{"compound": "Rh5SiZn4 (110) surface", "space_group": "P4/mmm, tetragonal", "system": "6.2 Å film", "method": "HSE06", "density of states N(E) averaged over approximately EF ± 0.2 eV [states/eV per atom]": 0.448}
{"compound": "IrO8V2W", "space_group": "Imm2, orthorhombic", "system": "In dopant on a vanadium site (site 2 of 2), 1 in 6", "method": "BLYP", "density of states N(E) averaged over approximately EF ± 0.4 eV [states/eV per atom]": 0.317, "spin polarization near the Fermi level [%]": 70.05, "M_tot per cell [μB]": 6.576, "largest local magnetic moment (spin contribution) [μB]": 1.562}
{"compound": "In2N4ScY (100) surface", "space_group": "I-4m2, tetragonal", "system": "9.4 Å film", "method": "r2SCAN", "E_vac − E_VBM [eV]": 4.0}
{"compound": "N3Ti4", "space_group": "I4/mmm, tetragonal", "method": "r2SCAN", "E_form [eV atom⁻¹]": -1.7}
{"compound": "CaMg2Au2", "space_group": "P4/mmm", "system": "neutral Au-on-Ca antisite, 30-atom cell", "method": "r2SCAN", "remark": "doubtful: the cell's symmetry or starting geometry may have kept it from a lower structure", "density of states N(E) averaged over approximately EF ± 0.4 eV [states/eV per atom]": 0.402}
{"compound": "As3N2Ni4SbSr4", "space_group": "P1, triclinic", "method": "HSE06", "density of states N(E) averaged over approximately EF ± 0.4 eV [states/eV per atom]": 0.421}
{"compound": "Ni2W", "space_group": "P6/mmm, hexagonal", "system": "neutral W-on-Ni antisite defect, 36-atom cell, Ni-rich", "method": "r²SCAN+rVV10", "E_f [eV]": 1.9}
{"compound": "Cd10SSe5Te4", "space_group": "P1, triclinic", "system": "I dopant on a Te site (site 1 of 4), 1 in 8", "method": "r2SCAN", "lattice constant a [Å]": 4.455, "unit-cell parameter b [Å]": 7.714, "unit-cell parameter c [Å]": 18.40, "mean dopant-site bond length (CN = 4) [Å]": 3.041, "volumetric strain based on volume per atom [%]": 1.173}
{"compound": "Li2CdSiS4", "space_group": "I-4", "system": "(100) surface, 14.0 Å film", "method": "r²SCAN+D4", "E_vac − E_VBM [eV]": 5.9}
{"compound": "Ga2SSe", "space_group": "R3m, rhombohedral", "system": "atomically thin sheet, 1 layer", "method": "HSE06@PBE", "computed minimum direct band gap [eV]": 3.282}
{"compound": "AlPSZn", "system": "film with its surfaces parallel to the (11-20) planes, about 13 Å thick (on the ordered crystal's own axes), with Sb for the outermost P", "method": "PBEsol", "electron affinity (EA) [eV]": 4.0}
{"compound": "NbS8Sn2Zr", "space_group": "Pm, monoclinic", "system": "Bi dopant on a Sn site (site 2 of 2), 1 in 8", "method": "HSE06+D3(BJ)", "remark": "doubtful: it includes the strain energy of another functional's geometry", "ΔE_sub [eV]": 0.4}
{"compound": "Bi2SSe2", "space_group": "Pnma", "system": "(100) surface, 11.5 Å film", "method": "HSEsol", "computed energy band gap [eV]": 1.6}
{"compound": "SSeSnZn", "system": "In dopant on a Zn site in a sheet, 1 in 9", "method": "r²SCAN+D3(BJ)-ATM", "remark": "doubtful", "M_tot per cell [μB]": 0.500, "largest local magnetic moment (spin contribution) [μB]": 0.052}
{"compound": "PbPt5Si", "space_group": "P4/mmm, tetragonal", "system": "Ga dopant on a Si site, 1 in 4", "method": "optPBE-vdW", "density of states N(E) averaged over approximately EF ± 0.4 eV [states/eV per atom]": 0.333}
{"compound": "HfPt9Zn2", "space_group": "P4/mmm, tetragonal", "system": "Pd dopant on a Pt site (site 3 of 4), 1 in 18", "method": "r2SCAN", "density of states N(E) averaged over approximately EF ± 0.4 eV [states/eV per atom]": 0.669}